Computed values

ordered Ga0.5Al0.5Sb (P-4m2, No. 115), Ag_Al, alloy with an ordered atomic arrangement
functional: r2SCAN+rVV10
remark: this charge state isn't settled
net atomic charge of Ag from Bader analysis, defect charge state 0: -0.14 e

ordered Hf0.5Zr0.5O2 (Cmmm, No. 65), Ag_i
functional: r²SCAN
remark: this charge state isn't settled
net atomic charge of Ag from Bader analysis, defect charge state -4: -0.34 e
net atomic charge of Ag from Bader analysis, defect charge state -5: -0.42 e

tellurobismuthite (bismuth(III) telluride), Ag_Bi
functional: r2SCAN+rVV10
net atomic charge of Ag from Bader analysis, defect charge state -1: 0.23 e
net atomic charge of Ag from Bader analysis, defect charge state -2: 0.14 e

alpha-NbO2 (I41/a), interstitial Ag
functional: r²SCAN
net atomic charge of Ag from Bader analysis, defect charge state +1: 0.60 e